Calculated properties

formula  space group  case  theory  remark  result
GeSi11  Fmm2  Ga substituting for Si (site 6 of 8), 1 in 33  GFN1-xTB (tight binding)  -  computed electronic gap between occupied and empty levels 0.000 eV
Sr2Pb2Sb2O  I4mm  -  SevenNet-0 (machine-learned potential)  -  maximum zone-centre vibrational frequency of the computational cell 259.8 1/cm
Ta3W5  Im-3m  -  PET-MAD-S 1.6 (machine-learned potential)  -  mixing energy relative to W and Ta in the Im-3m structure -78.59 meV/atom; VRH Poisson's ratio 0.318; longitudinal wave speed c_L in a polycrystal 4.094 km/s; polycrystalline shear wave velocity 2.116 km/s; Θ_D (elastic) 276.4 K
Ag2GeSSe2  Cmc21  (100) surface plane, 18.2 Å film  PBEsol  -  electron affinity (EA) 4.81 eV
Zr2MoCu  P4/mmm  (110) surface, 7.1 Å film  MACE-MPA-0 (machine-learned potential)  -  surface energy σ 1.82 J m-2
tungsten dinitride  P6422  (10-11) surface plane, 11.9 Å film  HISS+SOC  -  computed direct gap E_g,dir 0.863 eV
MnNi6Zn  P-6m2  neutral H in an interstitial position, 24-atom cell  PBEsol+DMFT  -  largest screened d-shell local moment in the paramagnetic phase 3.469 Bohr magnetons; largest instantaneous d-shell magnetic moment 3.644 Bohr magnetons
Y3Ag8  -  (001)-oriented slab, about 11 Å thick ({210} on the underlying cubic axes), with Li for the outermost Ag  PBEsol  -  mean nearest-neighbor separation 2.895 angstrom; thickness between the outermost atoms 9.977 angstrom; nearest-neighbour separation between a substitutional atom and the host film 2.919 angstrom
ordered In0.2Al0.8Sb  I-4m2  (100) surface plane, 8.8 Å film  rev-vdW-DF2  -  ionization energy 4.92 eV
ordered ReS0.5Te1.5  P-1  two-dimensional crystal, 1 layer  vdW-DF  doubtful: it includes the strain energy of another functional's geometry  E_form 0.03 eV per atom
CaZnSi2N4  I-4  -  MACE-MPA-0 (machine-learned potential)  -  mean atomic volume 11.5 Å3/atom
SrBi2ZrO6  R3  -  PBEsol  doubtful: the cell is unstable against strain in DFT  bulk modulus 93 GPa
HfTiGe  I4/mmm  (001) surface, 22.1 Å film  LDA  -  E_vac − E_F 3.64 eV
TiCuAl  Amm2  -  PBEsol+DMFT  -  largest screened d-shell local moment in the paramagnetic phase 0.653 Bohr magnetons; largest instantaneous d-shell magnetic moment 1.748 Bohr magnetons
Al8P5Sb3  Amm2  neutral Sb vacancy (site 1 of 2), 32-atom cell, from the pure elements  rSCAN  doubtful: it includes the strain energy of another functional's geometry  defect formation energy 3.21 eV
Cu3Mo2O9  P-1  Cr substituting for Mo (site 2 of 2), 1 in 4  PBE0  -  computed largest gap near E_F 3.806 eV; computed electronic gap between occupied and empty levels 3.806 eV; net spin magnetic moment per cell 5.994 Bohr magnetons; largest on-site spin moment 0.748 Bohr magnetons
ordered In0.625Al0.375P  Cm  -  AM05  -  computed largest gap near E_F 1.379 eV; computed electronic gap between occupied and empty levels 1.379 eV
SrFeO6I  P312  (11-20) surface plane, 5.2 Å film  r2SCAN+rVV10  not the ground state  magnetization M 0.33 Bohr magnetons per atom
AuAg4  -  (110)-oriented slab, about 9 Å thick ({210} on the underlying cubic axes)  r2SCAN  -  density of electronic states g(E) within roughly 0.2 eV on either side of the Fermi level 0.295 states/eV per atom
CsHgInCl6  P312  -  HSE06  -  a-axis length 6.834 angstrom; c-axis length 7.783 angstrom; mass per unit volume 3.487 g cm⁻³; mean nearest-neighbor separation 2.662 angstrom; shortest interatomic contact 2.536 angstrom
SnPb2TeO4Br2  Amm2  -  HSE06  -  conduction-band effective mass 0.32 m_0
Co7Ga3  C2/m  (010) surface plane, 6.0 Å film  HSE06  doubtful: the cells may be in different spin or electronic states, so their differences needn't come from the stated change  magnetization M 1.24 Bohr magnetons per atom
Pd2AgSn2  P-3m1  (10-10) surface plane, 11.8 Å film  r2SCAN  -  mean nearest-neighbor separation 2.698 angstrom; separation of the film's two opposite outermost atomic planes 10.43 angstrom; shortest interatomic contact 2.608 angstrom
Ta3NbW8  Cm  -  PET-OMAD-S (machine-learned potential)  -  mean atomic volume 16.3 Å3/atom